Calculated properties

crystal; space group; method; largest altermagnetic band splitting [eV]; average altermagnetic spin splitting [eV]; E(lowest non-altermagnetic order) − E(lowest altermagnetic order) [meV per magnetic atom]
GaRuO4; #109; r2SCAN meta-GGA; 0.68; 0.156; 18.6
LaCuO3; #167; r2SCAN+U; 0.17; 0.031; 130.0
LaMo2O6; Pc; r2SCAN+U; 0.06; 0.011; 4.6
V3O4; #109; r2SCAN+U; 0.15; 0.034; 0.7
copper(II) phosphate; #14; r2SCAN meta-GGA; 0.09; 0.011; 0.2
Cu2ThO4; #88; r2SCAN meta-GGA; 0.29; 0.053; 0.3
PbCu2PtO4; I4mm; r2SCAN+U; 0.18; 0.039; 0.0